{"formula": "zinc blende germanium carbide", "sg": "No. 216", "xc": "GGA-PBEsol", "Hill-averaged Poisson ratio": 0.178, "longitudinal wave velocity of the polycrystalline aggregate [km/s]": 8.114, "vt (polycrystal) [km/s]": 5.080, "elastic Debye temperature θD [K]": 730.1}
{"formula": "WRuIrCu", "sg": "No. 47", "xc": "GGA-PBEsol", "Hill-averaged Poisson ratio": 0.324, "longitudinal wave velocity of the polycrystalline aggregate [km/s]": 5.340, "vt (polycrystal) [km/s]": 2.725, "elastic Debye temperature θD [K]": 380.4}
{"formula": "ZrMoSi2", "sg": "Pmm2", "xc": "GGA-PBEsol", "Hill-averaged Poisson ratio": 0.324, "longitudinal wave velocity of the polycrystalline aggregate [km/s]": 6.236, "vt (polycrystal) [km/s]": 3.183, "elastic Debye temperature θD [K]": 420.9}
{"formula": "Rb2NaIrO6", "sg": "No. 225", "xc": "GGA-PBEsol", "Hill-averaged Poisson ratio": 0.257, "longitudinal wave velocity of the polycrystalline aggregate [km/s]": 3.884, "vt (polycrystal) [km/s]": 2.221, "elastic Debye temperature θD [K]": 298.2}
{"formula": "RhAl3", "sg": "No. 223", "xc": "SOGGA11", "Hill-averaged Poisson ratio": 0.240, "longitudinal wave velocity of the polycrystalline aggregate [km/s]": 6.705, "vt (polycrystal) [km/s]": 3.922, "elastic Debye temperature θD [K]": 526.4}
{"formula": "Rb2SeI6", "sg": "No. 225", "xc": "LDA", "Hill-averaged Poisson ratio": 0.369, "longitudinal wave velocity of the polycrystalline aggregate [km/s]": 2.631, "vt (polycrystal) [km/s]": 1.200, "elastic Debye temperature θD [K]": 121.7}
{"formula": "CaYRh4", "sg": "No. 216", "xc": "PET-OMAD-S (machine-learned potential)", "Hill-averaged Poisson ratio": 0.314, "longitudinal wave velocity of the polycrystalline aggregate [km/s]": 5.214, "vt (polycrystal) [km/s]": 2.717, "elastic Debye temperature θD [K]": 351.0}
{"formula": "titanium orthosilicate", "sg": "No. 216", "xc": "GGA-PBEsol", "Hill-averaged Poisson ratio": 0.397, "longitudinal wave velocity of the polycrystalline aggregate [km/s]": 8.968, "vt (polycrystal) [km/s]": 3.701, "elastic Debye temperature θD [K]": 455.0}
{"formula": "NbWMo2", "sg": "No. 44", "xc": "GGA-PBEsol", "Hill-averaged Poisson ratio": 0.307, "longitudinal wave velocity of the polycrystalline aggregate [km/s]": 5.884, "vt (polycrystal) [km/s]": 3.107, "elastic Debye temperature θD [K]": 411.4}
{"formula": "titanium ditelluride", "sg": "No. 227", "xc": "GGA-PBEsol", "Hill-averaged Poisson ratio": 0.321, "longitudinal wave velocity of the polycrystalline aggregate [km/s]": 3.241, "vt (polycrystal) [km/s]": 1.665, "elastic Debye temperature θD [K]": 186.9}
{"formula": "Y3GaO", "sg": "No. 221", "xc": "HISS", "Hill-averaged Poisson ratio": 0.260, "longitudinal wave velocity of the polycrystalline aggregate [km/s]": 5.341, "vt (polycrystal) [km/s]": 3.044, "elastic Debye temperature θD [K]": 367.9}
{"formula": "Mg2Sc6N", "sg": "No. 225", "xc": "HISS", "Hill-averaged Poisson ratio": 0.200, "longitudinal wave velocity of the polycrystalline aggregate [km/s]": 6.770, "vt (polycrystal) [km/s]": 4.147, "elastic Debye temperature θD [K]": 492.5}
{"formula": "InYAuAg", "sg": "F-43m", "xc": "r²SCAN", "Hill-averaged Poisson ratio": 0.373, "longitudinal wave velocity of the polycrystalline aggregate [km/s]": 3.575, "vt (polycrystal) [km/s]": 1.606, "elastic Debye temperature θD [K]": 195.7}
{"formula": "TiAg3Se4", "sg": "No. 215", "xc": "GGA-PBEsol", "Hill-averaged Poisson ratio": 0.371, "longitudinal wave velocity of the polycrystalline aggregate [km/s]": 2.590, "vt (polycrystal) [km/s]": 1.173, "elastic Debye temperature θD [K]": 129.0}
{"formula": "HfNbN2", "sg": "No. 25", "xc": "GGA-PBEsol", "Hill-averaged Poisson ratio": 0.240, "longitudinal wave velocity of the polycrystalline aggregate [km/s]": 6.923, "vt (polycrystal) [km/s]": 4.048, "elastic Debye temperature θD [K]": 598.1}
{"formula": "ZrRuRhGa", "sg": "No. 216", "xc": "BEEF-vdW", "Hill-averaged Poisson ratio": 0.295, "longitudinal wave velocity of the polycrystalline aggregate [km/s]": 5.586, "vt (polycrystal) [km/s]": 3.014, "elastic Debye temperature θD [K]": 399.0}
{"formula": "CuHf3N4", "sg": "Pm-3m", "xc": "r²SCAN", "Hill-averaged Poisson ratio": 0.263, "longitudinal wave velocity of the polycrystalline aggregate [km/s]": 6.279, "vt (polycrystal) [km/s]": 3.561, "elastic Debye temperature θD [K]": 528.2}
{"formula": "MgY3N", "sg": "No. 221", "xc": "LDA", "Hill-averaged Poisson ratio": 0.234, "longitudinal wave velocity of the polycrystalline aggregate [km/s]": 5.738, "vt (polycrystal) [km/s]": 3.379, "elastic Debye temperature θD [K]": 400.0}
{"formula": "TaRhGe", "sg": "No. 216", "xc": "LDA", "Hill-averaged Poisson ratio": 0.335, "longitudinal wave velocity of the polycrystalline aggregate [km/s]": 5.195, "vt (polycrystal) [km/s]": 2.588, "elastic Debye temperature θD [K]": 337.2}
{"formula": "ZrIrP", "sg": "No. 216", "xc": "GGA-PBEsol", "Hill-averaged Poisson ratio": 0.349, "longitudinal wave velocity of the polycrystalline aggregate [km/s]": 5.215, "vt (polycrystal) [km/s]": 2.510, "elastic Debye temperature θD [K]": 321.9}
{"formula": "cubic perovskite BaSiO3", "sg": "Pm-3m", "xc": "LDA", "Hill-averaged Poisson ratio": 0.223, "longitudinal wave velocity of the polycrystalline aggregate [km/s]": 7.824, "vt (polycrystal) [km/s]": 4.672, "elastic Debye temperature θD [K]": 702.0}
{"formula": "Co4MnFe3", "sg": "No. 229", "xc": "GGA-PBEsol", "Hill-averaged Poisson ratio": 0.275, "longitudinal wave velocity of the polycrystalline aggregate [km/s]": 6.554, "vt (polycrystal) [km/s]": 3.651, "elastic Debye temperature θD [K]": 542.8}
{"formula": "YInF6", "sg": "No. 225", "xc": "GGA-PBEsol", "Hill-averaged Poisson ratio": 0.330}
{"formula": "MgZnGe", "sg": "No. 216", "xc": "HSE", "Hill-averaged Poisson ratio": 0.299, "longitudinal wave velocity of the polycrystalline aggregate [km/s]": 4.555, "vt (polycrystal) [km/s]": 2.439, "elastic Debye temperature θD [K]": 304.5}